| Crystal | Symmetry | System | Theory | Remark | Result |
|---|---|---|---|---|---|
| one adsorbed molybdenum atom at a step with a triangular microfacet (B type) on the (111) surface of copper | - | - | GGA-PBEsol | the same calculation in r2SCAN+rVV10 missed its lab check on barriers; the adatom is metastable, as it's lower once it enters or rearranges the surface | hopping barrier on the upper terrace 0.023 eV; hopping barrier along the step's foot 0.252 eV; barrier for descending the step by a hop, from its upper edge 0.712 eV; Ehrlich-Schwoebel barrier by a hop (descent saddle less terrace saddle) 0.709 eV; barrier for descending the step by exchange, from its upper edge 0.059 eV; Ehrlich-Schwoebel barrier by exchange (descent saddle less terrace saddle) 0.056 eV |
| Mo(CO)6 over fluorinated β-Ga2O3(010) bearing F at 2.9 nm⁻² in terminal and 8.7 nm⁻² in bridging sites | - | non-dissociative adsorption, θ = 0.73 nm⁻² | RPBE-D3//r2SCAN+rVV10 | not checked against measurements; the surface is metastable, as it has a lower form | adsorption energy (negative if bound) -0.51 eV |
| gas-phase reaction Ga(dmae) → Ga + dmae | - | dmae: 2-dimethylaminoethoxo | a collision-limit estimate on ωB97M(2)//PBE0-D3(BJ) | not checked against measurements | log10 of an upper bound on the high-pressure rate constant in s⁻¹ (200 °C) -31.3; log10 of an upper bound on the high-pressure rate constant in s⁻¹ (300 °C) -22.9; log10 of an upper bound on the high-pressure rate constant in s⁻¹ (400 °C) -16.9 |
| methylated amorphous SiO$_2$ with 2.8 × 10¹⁴ Si-CH$_3$/cm² and 1.4 × 10¹⁴ OH/cm² (SiOCH model) | - | tricarbonyl(cycloheptatriene)molybdenum adsorbed, A = 1.45 nm² per cell | optB88-vdW//r2SCAN+rVV10 | not checked against measurements; one patch of a glass that a learned potential made; the slab may have a lower form | molecular adsorption energy (negative if bound) -1.00 eV |
| one K atom on substrate-free monolayer 1H-WSe$_2$ with a W-centred vacancy including three of its first-shell Se atoms (cut from the top face) | - | - | RPBE on r2SCAN+rVV10 geometries | the same calculation in r2SCAN+rVV10 missed its lab check | binding energy (at its deepest site, against the free atom, positive if bound) 2.01 eV; energy relative to the free atom (at the transition state for passing through) 0.47 eV; energy relative to an adatom on the pristine sheet (at its deepest site) -1.55 eV; energy relative to an adatom on the pristine sheet (at the transition state for passing through) 0.93 eV |
| gaseous SiH2Br⁻ | - | singlet, anion of: bromosilyl radical | ωB97X-D3(BJ) | - | Si-H distance (center to ligand) 1.532 Å; Si-Br distance 2.420 Å; Br-Si-H angle 94 degrees; H-Si-H angle 93 degrees |
| the aqueous cleavage of the Ge-H bond of Ge(GeH3)(OH)2-H (a cluster model of germanium) by OH⁻ | - | 3 further explicit waters, etchant at 1 mol/L, associative path | LC-ωPBE-D3(BJ)/SMD//B3LYP-D4 | this method missed its lab check | Gibbs energy of the reactant complex relative to the separated reactants (25 °C) 20.1 kJ/mol; Gibbs energy of the first transition state relative to the separated reactants (Ge-O forms, 25 °C) 42.2 kJ/mol; Gibbs energy of the first intermediate relative to the separated reactants (adduct, 25 °C) 28.5 kJ/mol; Gibbs energy of the second transition state relative to the separated reactants (Ge-H breaks, 25 °C) 105.1 kJ/mol; Gibbs energy of the second intermediate relative to the separated reactants (with the bond broken and a new group on the center, 25 °C) 90.5 kJ/mol; Gibbs energy of the third transition state relative to the separated reactants (2 H transfers, 25 °C) 98.2 kJ/mol |
| hydrolysis of the Si–Ge bond in the SiGe cluster model Si(GeH$_3$)(OH)$_2$-GeH$_3$ by H2O in aqueous solution | - | extra explicit H2O: 3, medium: pure water, mechanism: associative | PBE0-D3(BJ)/SMD//B3LYP-D4 | this method missed its lab check; ωB97M-V's barriers for Ge and SiGe are far above those from measured etch rates | Gibbs energy barrier at 25 °C (largest rise from the reactants or any minimum reached first) 73.5 kJ/mol; log10 of the Eyring rate per bond in s⁻¹ (25 °C, in pure water) -0.1 |
| [Mn(H$_2$O)$_6$]3+ + F- = [MnF(H$_2$O)$_5$]2+ + H$_2$O (aqueous) | - | - | PBE0-D3(BJ)/SMD//B3LYP-D4 with no outer waters | the same calculation in ωB97M-V/SMD missed its lab check; the method's mean absolute error on like measurements is 8.8 log units | log10 of the binding constant at 25 °C 29.4 |
| BiMe3 adsorbed on hydroxylated α-Al2O3(0001), with 15.3 bridging OH per nm² | - | 0.73 intact molecules per nm² | r2SCAN+rVV10 | - | net Bader charge on the adsorbate 0.02 e; vacuum level shift on adsorption 0.16 eV |
| TiN | Fm-3m, no. 225 | F$_{i}$, F absorbed from F$_2$ gas into its preferred site, coordinated to 4 Ti and 4 N | r2SCAN+rVV10 on rescaled r2SCAN geometries | not checked against measurements | solution energy (without zero-point energy) 2.30 eV; solution energy (with zero-point energy from r2SCAN) 2.38 eV |
| asymmetric 52.2° grain boundary (3 -4 0)/(2 -11 10) (Σ75) in bcc Ta | - | - | LAK + Landauer transport | the same calculation in r2SCAN missed its lab check; may depend on the cell's size; may not be converged | specific resistance 0.874 fΩ m²; mean electron reflection probability (incident from the (3 -4 0) grain) 59.1 %; mean electron reflection probability (incident from the (2 -11 10) grain) 58.6 %; Landauer conductance per area 0.6738 ×10¹⁵ S/m² |
| aqueous Si(OSiH$_3$)F$_2$-OSiH$_3$ + HF + H$_3$O⁺ reaction (Si–O cleavage, SiO$_2$ cluster model) | - | 3 additional explicit water molecules, 1 M preassociated etchant, associative pathway | ωB97M-V/SMD//B3LYP-D4 | this method missed its lab check | electronic energy of the reactant complex relative to the separated reactants -25.0 kJ/mol; electronic energy of the first transition state relative to the separated reactants (Si-F forms and H transfer) -25.6 kJ/mol; electronic energy of the first intermediate relative to the separated reactants (adduct) -42.3 kJ/mol; electronic energy of the second transition state relative to the separated reactants (H transfer) -28.0 kJ/mol; electronic energy of the second intermediate relative to the separated reactants (adduct) -32.8 kJ/mol; electronic energy of the third transition state relative to the separated reactants (Si-O breaks) -28.4 kJ/mol |
| Cl-terminated Ge(001)-(2×1) except at the reaction site | - | reaction Si2H6(g) → Si2H5* + H* (dissociative adsorption) at the two atoms of one dimer (bare Ge and bare Ge), A = 2.56 nm² per surface cell | transition-state theory on HSE06-D3(BJ)//r2SCAN+rVV10 with a ωB97M-V cluster correction | r2SCAN+rVV10 missed its lab check on barriers | log10 of the rate of crossing the barrier in s⁻¹ (from the gas at 1 Torr, per free site, 300 °C) 1.7; log10 of the rate of crossing the barrier in s⁻¹ (from the gas at 1 Torr, per free site, 400 °C) 1.7; log10 of the rate of crossing the barrier in s⁻¹ (from the gas at 1 Torr, per free site, 500 °C) 1.7; log10 of the rate constant of crossing the barrier in s⁻¹ (from the adsorbed state, 300 °C) 4.6; log10 of the rate constant of crossing the barrier in s⁻¹ (from the adsorbed state, 400 °C) 5.9; log10 of the rate constant of crossing the barrier in s⁻¹ (from the adsorbed state, 500 °C) 6.8 |
| amorphous In-Ga-Zn-O (In:Ga:Zn = 5:1:6) | - | In atom (bonded to 5 O; 3.76 Å from the defect) at an O vacancy (charge 0; the missing O was bonded to 1 In and 3 Zn; nearest metals In at 1.5 Å, Zn at 1.5 Å, Zn at 2.4 Å, Zn at 2.9 Å and In at 3.5 Å) | LAK on r2SCAN geometries | such values missed their lab check, which had only other elements; a learned potential made the glass; it may ionize in a larger cell | quadrupole coupling C_Q of ¹¹⁵In 76 MHz |
| an isolated pair of neutral Si and Mn atoms | - | lowest electronic state found, spin-unrestricted | scalar-relativistic MP2 | unlike r2SCAN's | net number of unpaired spins (1 Å apart) 1; net number of unpaired spins (1.4 Å apart) 1; net number of unpaired spins (1.5 Å apart) 1; net number of unpaired spins (1.6 Å apart) 1 |
| (10-13) twin–matrix interface in TaN (structure type WC) | - | - | PBEsol + Landauer transport | the same calculation in r2SCAN missed its lab check on pure metals' clean boundaries; sensitive to the cell, as the crystal has few channels | specific resistance 45.6 fΩ m²; mean electron reflection probability 60.9 %; Landauer conductance per area 0.01333 ×10¹⁵ S/m² |
| CaF$_2$ | Fm-3m, no. 225 | B$_{i}$ | HSE | a lower state may be missing; a further charge may be stable; this method missed its lab check | highest stable charge 3 e; lowest stable charge -3 e |
| fluorinated m-ZrO$_2$(-111) with 18.0 F/nm² | - | reaction Zr* + 4 F* + 3 HBr(g) → Zr vacancy + ZrFBr3(g) + 3 HF(g) at a top Zr atom (originally bonded to already come out onto the surface, 6.4 Å from its site, and has 6 F), restructured surface, 1.33 nm² supercell | r2SCAN+rVV10 | this method missed its lab check on which materials etch; the surface has many rebuilt forms, and lower ones may exist; the surface is metastable, as it has a lower form | overall reaction energy per atom removed 3.06 eV |
| F⁻ formation from CF$_3$CH=CHF by gas-phase DEA with CHFCHCF$_2$ as the neutral co-product | - | parent molecule: (E)-1,3,3,3-tetrafluoropropene | PBE0-D3(BJ)//ωB97X-D3(BJ) | not checked against measurements | thermochemical threshold energy at 0 K 1.51 eV |
| H-covered 4H-SiC(000-1) | - | reaction CH3(g) + H* → CH4(g) (abstraction by a radical) at a surface C atom, A = 0.98 nm² per surface cell | r2SCAN+rVV10 | this method missed its lab check on barriers | activation barrier (from the adsorbed state) 0.30 eV; transition-state energy (relative to the separated reactants) 0.20 eV; reverse barrier (from the adsorbed products) 0.60 eV; overall barrier (largest rise from any state to a later one, desorption included) 0.30 eV |
| the gas-phase dissociation YCl3(PH3)⁺ → YCl2(PH3) + Cl⁺ | - | - | ωB97M-V//ωB97X-D3(BJ) | not checked against measurements | dissociation energy at 0 K 8.99 eV |
| gas-phase reaction Al(CH3CH(CH2)CH3)2Cl → Al(CH3CH(CH2)CH3)(CH3CHCH2)Cl + CH3 | - | - | rev-vdW-DF2//PBE0-D3(BJ) | not checked against measurements | reaction enthalpy at 298 K 306.5 kJ/mol |
| a-In-Zn-O (cation ratio In:Zn = 1:3) | - | Zn atom (bonded to 4 O; 3.18 Å from the defect) at interstitial H (charge -1; as H on metal; nearest metals Zn at 1.6 Å, Zn at 1.9 Å, In at 2.7 Å, Zn at 2.9 Å and Zn at 2.9 Å) | r²SCAN | such values missed their lab check; a learned potential made the glass; usually not the lowest form at this charge; includes a lasting rearrangement of the glass | quadrupole coupling C_Q of ⁶⁷Zn 19.7 MHz; field-gradient asymmetry η 0.21 |
| RuO$_2$ adsorbed on Ru(0001) with an N precoverage of 5.9 nm⁻² | - | in-plane cell area 1.02 nm² | rev-vdW-DF2 | this method missed its lab check on clean surfaces | adsorption energy (negative if bound) -4.05 eV; change in adsorption energy from the clean surface (positive if weaker) 0.98 eV |
| aqueous-phase Si–F scission of SiF$_3$-F by NH$_3$ | - | with 3 extra explicit water molecules and 1 M etchant, via an associative route other than the lowest route identified | DLPNO-CCSD(T)/CBS//B3LYP-D4 plus ωB97M-V/SMD solvation | this method missed its lab check; rough, as a constrained structure stands in for a saddle | Gibbs energy barrier at 25 °C (largest rise from the reactants or any minimum reached first) 82.8 kJ/mol |
| amorphous In-Ga-Zn-O (In:Ga:Zn = 5:1:3) | - | In atom (bonded to 6 O; 3.89 Å from the defect) at an O vacancy holding one H (charge +1; as H on metal; the missing O was bonded to 2 In, 1 Ga and 1 Zn; nearest metals In at 2.0 Å, In at 2.2 Å, Zn at 2.5 Å, Ga at 2.8 Å and Zn at 3.6 Å) | LAK on r2SCAN geometries | such values missed their lab check, which had only other elements; a learned potential made the glass; the structure isn't a minimum in HSE06 | quadrupole coupling C_Q of ¹¹⁵In 98 MHz |
| an isolated pair of neutral Ru and Ir atoms | - | lowest electronic state found, spin-unrestricted | scalar-relativistic MP2 | less sure, as one determinant describes the pair poorly; unlike r2SCAN's | net number of unpaired spins (2 Å apart) 1 |
| MoS$_2$ in the monolayer limit | - | one impact of a neutral 25 eV H atom, incident along the normal, on a line that passes 1.44 Å from S at the top and 1.89 Å from S at the top, slab at 0 K | RPBE molecular dynamics | not checked against measurements; one trajectory, not a mean | kinetic energy of the transmitted H 24.94 eV; share of its energy that the transmitted H keeps 99.7 % |
| WC | P-6m2 | free-standing 1.85 nm thick (0001) film, 13 atomic layers, both faces W-terminated | r²SCAN | - | relaxed interlayer spacing (layers 1 and 2 from the top) 1.356 Å; relaxed interlayer spacing (layers 2 and 3 from the top) 1.446 Å; relaxed interlayer spacing (layers 3 and 4 from the top) 1.410 Å |
| amorphous In-Ga-Zn-O (In:Ga:Zn = 1:3:6) | - | In atom (neighbours O at 2.03, 2.06, 2.09 and 2.14 Å; nearest metal Zn at 3.19 Å; 5.13 Å from the defect) at an O vacancy (charge +1; the missing O was bonded to 4 Zn; nearest metals Zn at 1.9 Å, Zn at 2.0 Å, Zn at 2.3 Å, Zn at 2.5 Å and Zn at 2.6 Å) | r²SCAN | not checked against measurements; a learned potential made the glass; it may ionize in a larger cell; this method's Ga and In couplings were 30 to 70% too small in two measured radicals; the isotropic part lacks core polarization; this form is never the stable one in HSE06 | isotropic ¹¹⁵In hyperfine coupling 193 MHz; principal ¹¹⁵In hyperfine value (smallest in size) 192 MHz; principal ¹¹⁵In hyperfine value (middle in size) 193 MHz; principal ¹¹⁵In hyperfine value (largest in size) 195 MHz |
| Ag in place of one Rh atom 4.3 Å below the Rh(111) surface | - | - | rev-vdW-DF2 | - | height of Ag above the clean surface's top atoms -4.33 Å; displacement of Ag from the lattice site 0.01 Å; distance from Ag to the nearest Rh 2.73 Å; Bader charge of Ag 0.02 e; largest displacement of a host atom 0.07 Å |